Simulation summary

hybrid DFT (HSE06) gives Be on C's site next to O on C's site in C [Fd-3m] (net spin 1 μB at charge +1 and 0 μB at charge 0) a transition level above valence band (+1/0) of 0.38 eV and a transition level below conduction band (+1/0) of 4.91 eV. DFT-PBEsol predicts that sphalerite-structure AlN:(Sr,Ti) with 4.17 at.% Sr and 4.17 at.% Ti relative to all cations (relaxed lattice parameters and positions (zero stress), one Al44Sr2Ti2N48 SQS, no configurational averaging) (remark: not checked against measurements) has an energy relative to the wurtzite phase of 65.9 meV per formula unit. r2SCAN with semicore states gives a Ga atom (bonded to 4 O at 1.81 to 1.92 Å) in amorphous gallium-zinc oxide (5:1 Ga:Zn) (pristine, quenched model 6) (remark: such values missed their lab check; a learned potential made the glass) a quadrupole coupling C_Q of ⁷¹Ga of -22.5 MHz. RPBE//r2SCAN+rVV10 gives the reaction I* + H* → HI(g) (recombinative desorption) at facing atoms of two dimer rows (Ge-I and Sn-H) on otherwise clean Ge(001)-2×1 (2.56 nm² cell) (remark: r2SCAN+rVV10 missed its lab check on barriers; no saddle was found) an activation barrier of 0.85 eV. r2SCAN+rVV10 on rev-vdW-DF2 geometries predicts that an ordered monolayer of the phosphonic acid C8H19O3P (R-PO(OH)2 → RPO3* + H2, R = octyl) on pristine Ni(111) (remark: this kind of calculation missed its lab check) has a packing density with the lowest energy per molecule (out of 3.21, 3.85 and 4.81) of 4.81 molecules/nm². hybrid DFT (HSE06) gives the Sc_Hf–Y_Zr center in HfZrO4 (HZO) [Pc] (polar orthorhombic phase, Hf and Zr in alternate (001) planes, charge -1, spin 1/2, about C1 symmetry, nucleus: O with 1 Sc at 2.12 Å, 1 Hf at 2.17 Å and 1 Y at 2.37 Å, with the most spin) (remark: this charge is never the stable one) a net p spin on the atom (in its PAW sphere) of 0.630 electrons. optB86b-vdW on r2SCAN geometries predicts that Ge diffusion via vacancies in HfC (hafnium carbide) [Fm-3m] (substituting for Hf, as a complex with a vacant Hf site) (remark: not checked against measurements; activation energies built on it missed their lab check) has a migration barrier (in all three dimensions) of 5.26 eV and a top of the highest hop in which the guest moves (above the lowest guest-vacancy pair) of 2.04 eV. RPBE//rev-vdW-DF2 gives the reaction AlH(CH3)2* → Al(CH3)2* + H* on Al-terminated θ-CuAl2(001) precovered with 2.2 Me-amd per nm² (1.83 nm² cell, Me-amd: N,N'-dimethylacetamidinate) (remark: the layer has a lower arrangement that the search missed) an activation barrier from the adsorbed reactant of 0.57 eV, a reverse activation barrier from the separately adsorbed products of 0.05 eV and an energy of the transition state relative to the gas-phase reactant of -0.24 eV. G0W0@ωB97X-D3(BJ)//ωB97X-D3(BJ) predicts that gaseous PtO3 (name: platinum trioxide) (remark: not checked against measurements) has a binding energy of occupied level 7 (counted from the highest, with levels of like energy grouped) of 13.7 eV, a binding energy of occupied level 8 (counted from the highest, with levels of like energy grouped) of 14.5 eV, a binding energy of occupied level 9 (counted from the highest, with levels of like energy grouped) of 15.7 eV, a binding energy of occupied level 10 (counted from the highest, with levels of like energy grouped) of 16.2 eV, a binding energy of occupied level 11 (counted from the highest, with levels of like energy grouped) of 16.7 eV and a binding energy of occupied level 12 (counted from the highest, with levels of like energy grouped) of 17.4 eV. PBEsol on HSE06 geometries predicts that the Pt_Si–Sn_Si center in diamond cubic silicon [Fd-3m] (charge +1, spin 1/2, about Cs symmetry, nucleus: Sn with 3 Si at 2.55 to 2.56 Å and 1 Pt at 2.59 Å, part of the defect, 3.92 Å from the atom with the most spin) (remark: the isotropic part lacks core polarization) has an isotropic ¹¹⁹Sn hyperfine coupling a of 54.4 MHz and an axial ¹¹⁹Sn hyperfine coupling b (A∥ = a + 2b) of -8.62 MHz. B3LYP-D4/C-PCM predicts that the reaction in which H2O2 in water oxidizes the silicon–germanium bond of the SiGe model cluster Si(OH)F2-GeH3 (multistep oxidation in 1 M etchant with 3 extra explicit solvent waters) (remark: this method missed its lab check; ωB97M-V's barriers for Ge and SiGe are far above those from measured etch rates) has a Gibbs energy rise at 25 °C (between the two points that set ωB97M-V's barrier) of 56.1 kJ/mol. TASK on r2SCAN+rVV10 geometries gives 2H-WSe2 (P63/mmc) with Mn on 4.17% of the W sites (6.7×10²⁰ cm⁻³) (bulk layered crystal, periodic array of neutral dopants, at the undoped r2SCAN+rVV10 lattice, site symmetry mm2, no spin-orbit coupling) (remark: not checked against measurements; another form is close in energy, and other methods may prefer it; the valence band edge is ill-defined) a calculated mean energy of the majority-spin Mn d level in the gap (above the valence band edge) of 0.70 eV, a calculated bottom of the majority-spin Mn d level in the gap (above the valence band edge) of 0.64 eV, a calculated top of the majority-spin Mn d level in the gap (above the valence band edge) of 0.77 eV, a filling of the majority-spin Mn d level in the gap of 0.0 % and a share on Mn of the majority-spin Mn d level in the gap of 36 %. hybrid DFT (HSE06) gives As_i in HfSiO4 (hafnium silicate) [I41/amd] (chemical potentials referenced to the elemental phases) (remark: a lower state may be missing; not checked against measurements) a formation energy with Fermi level at valence band top (charge -5) of 37.76 eV. PW6B95-D3(BJ)//ωB97X-D3(BJ) predicts that the product complex of the gas-phase ligand exchange V(N(CH3)2)4 + AlH3 → VH(N(CH3)2)3 + AlH2(N(CH3)2) (2S+1 = 2) (remark: not checked against measurements) has an enthalpy at 298 K relative to the separated reactants of -140.3 kJ/mol. RPBE//rev-vdW-DF2 predicts that the reaction HCOOH* → HCO* + OH* on Ru(10-15) precovered with 1.2 dmbd per nm² (1.69 nm² cell, dmbd: 2,3-dimethylbutadiene) (remark: an adsorbed state may be short-lived) has an activation barrier from the adsorbed reactant of 0.40 eV. HSE06-D3(BJ)//r2SCAN+rVV10 predicts that the reaction Y-O-H* + Zr(NMe2)4 → Y-O-Zr(NMe2)3* + HNMe2 (next cycle's ligand exchange; following O-H* + YCp3 → O-Y(C5H5)2* + CpH and then O-Y(C5H5)2* + H2O → O-Y(C5H5)(OH)* + CpH and then O-Y(C5H5)(OH)* + H2O → O-Y(OH)2* + CpH; the grafted Y is bonded to three O and one OH of the surface) on α-cristobalite SiO2(101) surface with 4.9 single silanol groups/nm² (lateral cell size 1.63 nm²) (remark: not checked against measurements; a surface group had already gained or lost an atom, unlike in the equation; the starting fragment isn't quite the equation's) has an adsorption energy before reaction (negative if bound) of -1.89 eV, a reaction energy (from the separated reactants to the separated products) of -1.41 eV, a reaction energy (from the separated reactants to the adsorbed products, before desorption) of -2.31 eV and a desorption energy of the gaseous product of 0.90 eV.